DFT results

crystal  space group  functional  E_form [eV atom⁻¹]
Sr3MnO4  Pmn21, orthorhombic  r2SCAN  -2.69
Ti3MoN5  C2/m, monoclinic  r2SCAN  -1.47
Y3B  Cmcm, orthorhombic  r2SCAN  -0.22
Sr3ZrO5  Pmc21, orthorhombic  r2SCAN  -3.26